- CoAsO$_4$ in C2/m, no. 12, atomically thin sheet, 1 layer: HSE06+BSE E$_b$ (lowest direct exciton) 2.322 eV, lowest optically allowed excitonic transition energy 3.192 eV